Simulation summary

With GGA-PBEsol, we obtain for a (100)-oriented monoclinic CuMn$_{4}$O$_{8}$ surface (C2/m) (7.6 Å film) an EA of 4.43 eV.
With HSE, we obtain for a neutral platinum vacancy (V$_{\mathrm{Pt}}$) (site 2 of 4) in tetragonal GaPt$_{7}$Ca$_{2}$Si$_{3}$ (I-4m2) (26-atom cell) an average DOS within approximately ±0.4 eV of the Fermi level of 0.213 states/eV per atom.